DFT results

At the VASP (HSE06, coarse mesh) level, AlIn3Sb4 under +0.8% strain shows a log10 of the direct eeh Auger coefficient of -29.03 cm⁶/s, a log10 of the phononless hole Auger coefficient of -29.44 cm⁶/s and an energy of the lowest X or L valley above the Γ valley of 0.400 eV.